Simulation summary

Within rev-vdW-DF2, Cr2Ni3Pt3 (space group Fmmm) (remark: doubtful: it includes the strain energy of another functional's geometry) is found to have a formation enthalpy of -0.14 eV per atom.
Within PET-MAD-S 1.6 (machine-learned potential), Bi3Ca4Au4Sb (space group #215) is found to have a formation enthalpy of -0.83 eV per atom.
Li2Pd3Zn (space group P4/mmm) was studied in HSE06, where its formation enthalpy equals -0.63 eV per atom.
Zn2Nb3 (space group #139) was studied in PBEsol, where its formation enthalpy equals 0.05 eV per atom.
Within r²SCAN+D3(BJ)-ATM, Al2Mo3Nb2Ta (space group #5) is found to have a formation enthalpy of -0.25 eV per atom.
Within r²SCAN, Ni2Ti (space group #63) is found to have a formation enthalpy of -0.40 eV per atom.
Ni8La2SiGe (space group #71) was studied in LDA (remark: doubtful: it includes the strain energy of another functional's geometry), where its formation enthalpy equals -0.52 eV per atom.
Within r²SCAN+SOC, Ba4SbP (space group #63) is found to have a formation enthalpy of -1.00 eV per atom.
In experiments on LaNi3Cu2 (P6/mmm), the formation enthalpy is -128.3 kJ/mol, or -0.2216 eV/atom (298 K). LaNi3Cu2 (space group P6/mmm) was studied in PBEsol, where its formation enthalpy equals -0.24 eV per atom.
InAgRbF6 (space group #5) was studied in PBEsol, where its formation enthalpy equals -2.08 eV per atom.
Within PBEsol, Ga3Cu2Ca (space group #191) is found to have a formation enthalpy of -0.34 eV per atom.
Within LAK, GaTi2C (space group #160) (remark: doubtful: it includes the strain energy of another functional's geometry) is found to have a formation enthalpy of -0.77 eV per atom.
AlNaCs2F6 (space group #225) was studied in MS0, where its formation enthalpy equals -3.22 eV per atom.
Within LDA, SnIn2AgAu2 (space group #115) (remark: doubtful: it includes the strain energy of another functional's geometry) is found to have a formation enthalpy of -0.15 eV per atom.
Within HSE06, TaY3Se7 (space group #63) (remark: doubtful: it includes the strain energy of another functional's geometry) is found to have a formation enthalpy of -1.59 eV per atom.
Within RPA@r²SCAN, Zr2N2Se (space group #164) is found to have a formation enthalpy of -1.75 eV per atom.
HgCdZnMgSe4 (space group #82) was studied in PET-OMat-S (machine-learned potential), where its formation enthalpy equals -0.68 eV per atom.
Within PBEsol, Na3SrCa2AsSb2 (space group Amm2) is found to have a formation enthalpy of -0.82 eV per atom.
Within PBEsol, RhW3 (space group #71) is found to have a formation enthalpy of 0.14 eV per atom.
Sn2ZrS5Se (space group #156) was studied in LDA, where its formation enthalpy equals -0.88 eV per atom.
AgCu3ScMg (space group #160) was studied in optB86b-vdW (remark: doubtful: it includes the strain energy of another functional's geometry), where its formation enthalpy equals -0.18 eV per atom.
VTiTaSi6 (space group #42) was studied in PBEsol, where its formation enthalpy equals -0.48 eV per atom.
Within r²SCAN, Al3Ga3P4As2 (space group #25) is found to have a formation enthalpy of -0.60 eV per atom.
Within HSE06, In2ZnCu2Se3S2 (space group #8) is found to have a formation enthalpy of -0.66 eV per atom.
Within HSE06, TaTi2AlB8 (space group P6/mmm) (remark: doubtful: it includes the strain energy of another functional's geometry) is found to have a formation enthalpy of -0.77 eV per atom.
Within SCAN, Nb3Sb (space group #223) is found to have a formation enthalpy of -0.38 eV per atom.
Within PBEsol, MoZrN (space group #31) is found to have a formation enthalpy of -0.92 eV per atom.
Within LDA, Cd3Zn2SSe4 (space group #44) (remark: doubtful: it includes the strain energy of another functional's geometry) is found to have a formation enthalpy of -0.59 eV per atom.
SnIrNiTi (space group #119) was studied in r²SCAN, where its formation enthalpy equals -0.53 eV per atom.
Within AM05, Ta2BP (space group P63/mmc) is found to have a formation enthalpy of -0.94 eV per atom.
Within LDA, Al2Au3Sc (space group #123) is found to have a formation enthalpy of -0.57 eV per atom.
Within HSE06, NiCo2Zr2 (space group #71) (remark: doubtful: it relaxed to a cell whose proportions differ from the given one's by over 8%) is found to have a formation enthalpy of -0.04 eV per atom.